DFT results

Na2AcYTeS3 in Pm
functional: DFT (PBEsol)
bulk modulus B$_0$: 37 GPa

HfZrRe4 in F-43m
functional: hybrid DFT (HSE06)
bulk modulus B$_0$: 278 GPa

rhombohedral ZrNb$_3$C$_3$ in R3m, no. 160
functional: DFT (PBEsol)
bulk modulus B$_0$: 231 GPa

Lu2AsO2 in I4/mmm
functional: SevenNet-l3i5 (machine-learned potential)
bulk modulus B$_0$: 72 GPa

monoclinic Na$_2$Ga$_2$SSe$_3$ in C2, no. 5
functional: DFT (PBEsol)
bulk modulus B$_0$: 30 GPa

hexagonal ZrNbAlC in P-6m2, no. 187
functional: PET-MAD-S 1.6 (machine-learned potential)
bulk modulus B$_0$: 142 GPa

cubic ScNi$_4$Ga in F-43m, no. 216
functional: SevenNet-0 (machine-learned potential)
bulk modulus B$_0$: 162 GPa

hexagonal LaAg$_5$ in P6/mmm, no. 191
functional: PET-OMat-S (machine-learned potential)
bulk modulus B$_0$: 68 GPa

ScSO in Cmce
functional: PET-MAD-S 1.6+D3(BJ) (machine-learned potential)
bulk modulus B$_0$: 122 GPa

cubic BaSrAlNbO$_6$ in F-43m, no. 216
functional: DFT (r2SCAN)
bulk modulus B$_0$: 181 GPa

CaZnSi in C2/m
functional: DFT (PBEsol)
bulk modulus B$_0$: 66 GPa

Mo2SiGe in Amm2
functional: DFT (PBEsol)
bulk modulus B$_0$: 209 GPa